| compound | system | functional | remark | result |
|---|---|---|---|---|
| low-density amorphous InGaZnO4 (5.53 g/cm³) | O atom (bonded to 2 In and 1 Zn; 3.65 Å from the defect) at an O vacancy holding two H (charge 0; as two H on metals; the missing O was bonded to 1 In, 1 Ga and 1 Zn; nearest metals Zn at 2.6 Å, In at 2.6 Å, Ga at 2.7 Å, Zn at 2.9 Å and Zn at 3.2 Å) | HSE06 on r²SCAN geometries | such values missed their lab check; a learned potential made the glass | ¹⁷O quadrupolar coupling constant C_Q 1.53 MHz |
| amorphous SiO2 with 4.1 OH per 100 Å² of surface | reaction [C2H3O2]* + TiCl4 → Cl* + [C2H3O2]TiCl3 at a full inhibitor layer of acetic acid (bound by AcOH + OH* → C2H3O2* + H2O; 3.4 per nm²), 1.45 nm² cell | optB88-vdW//r²SCAN+rVV10 | not checked against measurements; one patch of a glass that a learned potential made; the separated products may be too high; the slab has a lower form | reaction energy between isolated reactants and isolated products 0.34 eV |
| rutile TiO2 with 5.2 substitutions per nm² (2 Br for one O) on its originally clean (110) facet | reaction O(surface) + 2 HBr(g) → 2 Br(surface) + H2O(g), 1.15 nm² cell | RPBE//r²SCAN+rVV10 | not checked against measurements; a rebuilt layer, which a real surface needn't reach; sensitive to the slab's thickness | mean reaction energy between zero coverage and this coverage -0.02 eV; coverage-averaged reaction energy, 3.5 nm⁻² → this coverage -0.33 eV |
| baddeleyite-type hafnium oxide | Ir(Hf) defect, net spin 1 μB at charge 0 and 0 μB at charge -1 | DD-r²SCAN | the host also self-traps holes; such values missed their lab check | PL band width W(0 K) for hole capture by the -1 state 0.51 eV |
| bare Ru(0001) | surface Ru atom (bonded to 9 Ru, and to Cl of the adsorbate; level with the adsorbate-free surface's top heavy atom; one of 2 alike) beside intact adsorbed Si(nPr)Cl3, coverage 0.99 per nm² | r²SCAN+rVV10 | at best metastable, as a reacted form is lower | shortest Ru–Ru bond length 2.60 Å; max. Ru-Ru bond distance 2.74 Å; distance from surface Ru to the bonded Cl atom of the adsorbate 2.64 Å |
| silicon-I | nearest-neighbor B(Si)–Cr(i) pair, charge +1, spin 2, about Cs symmetry, nucleus: B with 4 Si at 2.09 to 2.19 Å and 1 Cr at 2.23 Å, part of the defect, 2.23 Å from the atom with the most spin | hybrid DFT (HSE06) | - | ¹¹B nuclear quadrupole coupling eQV_zz/h -0.87 MHz; asymmetry of the EFG tensor 0.89; atomic spin population (Voronoi partitioning) -0.005 electrons; spin-up minus spin-down s occupation in the atom's PAW sphere -0.008 electrons; integrated p spin density inside the atomic PAW sphere -0.021 electrons |